Calculated properties

Crystal & Symmetry & System & Method & Remark & Result \\
\hline
reaction Al(CH3CH(CH3)O)(C2H5)2* → Al(CH3CH(CH3)O)(C2H5)* + C2H5* on Al-terminated γ-TiAl(110) & - & - & optB88-vdW//rev-vdW-DF2 & the same calculation in rev-vdW-DF2 missed its lab check & activation energy (E$_a$) relative to the adsorbed reactant state 0.04 eV; apparent activation energy relative to the gas-phase reactant -2.06 eV \\
polar Pca2₁ phase of ZrO$_2$ with 3.12 cat.% Ba and compensating vacancies on 1.56% of O sites & - & (001) film with ε$_{xx}$ = ε$_{yy}$ = -2% in the film plane, one Zr$_{31}$BaO$_{63}$ SQS supercell, homogeneous reversal, former spacer layers carrying the polarization afterwards and former polar layers acting as spacers & r²SCAN+rVV10 & - & mean anion displacement relative to the cations 0.574 Å; average dynamical charge per anion along the switching path -2.04 e \\
bare, unpassivated (100) TiN & - & N atom (in C2H6N; bonded to 2 C, and to Ti of the surface) of reacted Sn(NMe2)4 (split into C6H18N3Sn (on Ti) and C2H6N (on Ti)), θ = 0.86 nm⁻² & PBEsol ΔSCF on r²SCAN+rVV10 geometries & not checked against measurements; other products may be lower & Fermi-referenced nitrogen 1s binding energy plus the adsorbate-free surface's work function, minus the 1s binding energy of nitrogen bonded to 2 C and Sn in gaseous Sn(NMe2)4 -2.76 eV \\
gas-phase dissociative electron attachment e⁻ + Si(iBu)F3 → Si(iBu)F2⁻ + F & - & - & ωB97M-V//ωB97X-D3(BJ) & not checked against measurements & minimum energy thermochemically required for the reaction at 0 K 5.28 eV \\
TaMo$_2$B$_2$ & P4/mbm & r2SCAN-optimized geometry & r²SCAN + spin-orbit coupling + Boltzmann transport with a constant mean free path & the same calculation in r2SCAN missed its lab check & weak-field ordinary Hall coefficient at 295 K with the magnetic field along the a axis -2.51 ×10⁻¹⁰ m³/C; ordinary Hall resistivity per unit field ρ$_H$/B at 295 K for weak B along c (negative for electron-like conduction) -1.81 ×10⁻¹⁰ m³/C; ordinary Hall effect (OHE) coefficient averaged over orientations at 295 K (weak field, negative for electrons) -2.28 ×10⁻¹⁰ m³/C \\
a-HfO$_2$ with a surface OH coverage of 6.7 per nm² & - & reaction [C4H9S]* + Hf(NEtMe)4 → NEtMe* + [C4H9S]Hf(NEtMe)3 (Hf(NEtMe)4 = tetrakis(ethylmethylamido)hafnium) at a full inhibitor layer of butanethiol (bound by BuSH + OH* → C4H9S* + H2O; 3.3 per nm²), less one molecule per cell,, supercell area of 1.19 nm² & r²SCAN+rVV10 & not checked against measurements; one patch of a glass that a learned potential made; the separated products may be too high & E(separated products) − E(separated reactants) 1.35 eV \\
a single Rh adatom at an A step (with a square microfacet), with Sb in every second site of its edge, of Rh(111) & - & - & GGA-PBEsol & the adatom is metastable, as it's lower once it enters or rearranges the surface; the added element's arrangement is assumed & distance to the closest Rh atom at the foot of the step 2.53 Å; q$_{Bader}$ at the step foot -0.08 e; size of the Hirshfeld local spin moment at the step foot 0.00 μB \\
amorphous InGaZnO4 of low density (5.53 g/cm³) & - & O atom (bonded to 1 In, 1 Ga and 2 Zn at 1.86 to 2.34 Å), defect-free, quenched sample 7 & HSE06 on r²SCAN geometries & such values missed their lab check; a learned potential made the glass & ¹⁷O quadrupolar coupling constant C_Q 1.26 MHz \\